NaBi(SO₄)₂ (space group P2₁/m) by r2SCAN shifted to the HSE06 gap + spin-orbit coupling -> refractive index n along [010] at λ = 589 nm 1.77, principal refractive index at 589 nm (axis inclined 40° to c) 1.81, refractive index n at 46° from [100] (λ = 589 nm) 1.84